Simulation summary

| Crystal | Space group | Case | Method | Spin–orbit-corrected G₀W₀(r²SCAN) bandgap [eV] | CBM exchange splitting Δex (G₀W₀/r²SCAN + SOC) [eV] | Onset of unoccupied d states measured from the conduction band bottom (G0W0+SOC, r2SCAN starting point) [eV] |
|---|---|---|---|---|---|---|
| AgCoF3 | R-3c | start: r²SCAN | spin-polarised G0W0@r²SCAN (with PBEsol+U's spin-orbit coupling added) | 3.25 | 0.00 | 2.28 |
| MnCdO2 | #123 | start: r²SCAN | spin-polarised G0W0@r²SCAN (with PBEsol+U's spin-orbit coupling added) | 1.55 | 0.00 | 3.37 |